{"formula": "ordered CuIn0.5Ga0.5TeSe", "sg": "C2", "case": "Ga-site Si, in the growth that favours it most", "xc": "r2SCAN+rVV10 with HSE06 band edges", "energy of formation for net charge +1 with the electron chemical potential at the VBM [eV]": 0.14, "energy of formation for net charge 0 with the electron chemical potential at the VBM [eV]": 1.11, "energy of formation for net charge -1 with the electron chemical potential at the VBM [eV]": 2.32}